monoclinic Ba₂PuNbO₆ in C2/m, no. 12 | r2SCAN+U | V_zz(Ba) -5.28 ×10²¹ V/m² | η_Q(Ba) 0.59 | abs(C_Q) for Ba 30.1 MHz | highest ν_NQR(Ba) 15.9 MHz | V_zz(Nb) -0.68 ×10²¹ V/m² | η_Q(Nb) 0.32
La3Pt7B2 in R-3m | r2SCAN meta-GGA | modulus of elasticity in shear 63.8 GPa | Young's modulus E 170 GPa | Poisson ratio 0.33 | mass per unit volume 14.3 g/cm3 | K 167 GPa | elastic anisotropy (universal index) 0.19
monoclinic KAgFeBr₅ in C2/c, no. 15 | r2SCAN+U+rVV10 shifted to the HSE06 gap | calculated absorption onset energy minus bandgap 0.01 eV | photon energy at which the direct absorption coefficient reaches 10 μm⁻¹ 1.77 eV | α_direct at λ = 589 nm 7.6 per μm | theoretical maximum power conversion efficiency of a 0.5 μm thick solar cell from direct absorption 28.4 %
hexagonal Co₃Ni₃Pt in P6₃/m, no. 176 | r2SCAN meta-GGA | calculated bandgap energy 0.00 eV